DFT results

Bi₂O₄Sr (space group I4/mmm) by r2SCAN -> average electron effective mass 0.36 mₑ
AuC₂Li (space group P-6m2) by r2SCAN+D4 -> average electron effective mass 0.23 mₑ
AsO₄Sb (space group P2₁/m) by r2SCAN -> average electron effective mass 0.92 mₑ
AcCrO3 (space group Pm-3m) by r2SCAN+rVV10 -> average electron effective mass 0.82 mₑ